Computed values

diamond (carbon), In substitutional, +1 charge state with 2 unpaired e⁻ | r2SCAN (remark: rough, as its spin state depends on the k-points) | distance from In to C (the nearest C) 1.88 Å | stretching force constant between In and C (the nearest C) 32.1 eV/Å² | distance from In to C (the 2nd to 4th nearest C) 1.93 Å | stretching force constant between In and C (the 2nd to 4th nearest C) 20.1 eV/Å²